Computed values

According to r2SCAN, ScY2As3 (space group P-3m1, #164) has an absorption cross section per unit volume of a small sphere in water from 400 to 700 nm of 12 μm²/μm³ and an absorption cross section per unit volume of a small sphere in water from 700 to 1350 nm of 3.8 μm²/μm³.